Task: estimate the r2SCAN result for CuGaHLiSc₂ (space group P4/nmm, No. 129).
Answer: shear modulus 37 GPa and elastic modulus (E) 94 GPa

Task: estimate the r2SCAN+U result for InNiO₃ (space group P2₁/c, No. 14).
Answer: magnetic moment 0.20 Bohr magnetons per atom

Task: estimate the r2SCAN result for LaF (space group F-43m).
Answer: ΔEf -2.69 eV per atom

Task: estimate the HSE06 result for Pb2ScRuO6 (space group C2/m).
Answer: calculated direct gap Eg^dir 1.82 eV